| compound | space group | method | remark | net magnetic moment μ [μB/atom] |
|---|---|---|---|---|
| Er3OS2F3 | #9 | r2SCAN | 4f moments left out | 0.00 |
| Mg18Zn17SnSe18S18 | P3m1 | HSEsol | - | 0.00 |
| Hf3MoC4 | R-3m | r2SCAN | - | 0.00 |
| LuFeCo2 | #166 | r2SCAN | - | 1.24 |